First-principles data

Formula; Space group; Case; Theory; Remark; Result
Ni2Rh4Cu3; No. 12; -; r2SCAN + spin-orbit coupling; -; "magnetic anisotropy constant 0.13 MJ/m³; magnetic anisotropy energy 0.015 meV per magnetic atom"
monolayer MoSe2 stacked on monolayer Bi2Te3; -; -; r2SCAN+rVV10; -; interface dipole 0.009 eV
film of monoclinic Ir4Si5(001) on cubic GaAs(100); -; -; r2SCAN+rVV10; this method failed a lab check: work of separation; work of separation 1.86 J/m²
Hf3TiO8; No. 2; O self-interstitial (O_i), in the growth environment that most promotes this defect; r2SCAN with HSE06 band edges; -; formation energy with Fermi level at valence band top (charge +2) 0.95 eV
Ho2Au2In; No. 127; -; r²SCAN; -; colour CIELAB (b*) 5
Na5Hf2F13; No. 12; Na on the Hf site (NaHf), in the growth environment that most promotes this defect; r2SCAN with HSE06 band edges; -; formation energy with Fermi level in mid gap 0.86 eV
MgMnCo; No. 99; -; r2SCAN + spin-orbit coupling; -; "magnetic anisotropy constant -0.59 MJ/m³; magnetic anisotropy energy -0.081 meV per magnetic atom"
GaAl7N8; No. 8; -; r²SCAN; -; "powder d 1.21 pm/V; largest d with pump and harmonic polarised alike 2.49 pm/V; Miller ratio 0.032 pm/V"
Sr3BN3; No. 123; S-for-N substitution (SN), Wyckoff position 1c at (0.5, 0.5, 0); r2SCAN with HSE06 band edges; further charges may be stable; transition level above valence band (+1/0) 1.31 eV
Be4MnSe5; No. 82; -; r2SCAN + spin-orbit coupling; -; "orbital moments (spins along [1 −0.97 −0.65], Mn) 0.012 μB; orbital moments (spins along [1 0.93 0.38], Mn) 0.012 μB"
Sr3Ir2In2; No. 57; -; r²SCAN; -; "field gradient Vzz (Ir) 20.4 ×10²¹ V/m²; field gradient's asymmetry (Ir) 0.97; quadrupole coupling size (Ir) 403 MHz; highest NQR line (Ir) 231 MHz"
TaVAl; No. 74; -; r²SCAN; -; energy above hull 70 meV/atom
Ni2CuAu; No. 119; -; r2SCAN + spin-orbit coupling; -; "magnetic anisotropy constant 1.10 MJ/m³; magnetic anisotropy energy 0.17 meV per magnetic atom; magnetic anisotropy field 9.1 T; magnetic hardness parameter 3.87; bound on the energy product 18 kJ/m³"
Sr2IrPtN; No. 123; 193Ir Mössbauer spectrum; r²SCAN; -; "quadrupole splitting (Ir) -9.73 mm/s; field gradient Vzz (Ir) -63.1 ×10²¹ V/m²; field gradient's asymmetry (Ir) 0.00"
Ti3Au2Ga3; No. 71; 197Au Mössbauer spectrum; r²SCAN; -; "quadrupole splitting (Au) 0.97 mm/s; field gradient Vzz (Au) 8.73 ×10²¹ V/m²; field gradient's asymmetry (Au) 0.56"
strontium molybdate(IV); No. 72; -; r2SCAN+U shifted to the HSE06 gap; -; refractive index at 589 nm 2.25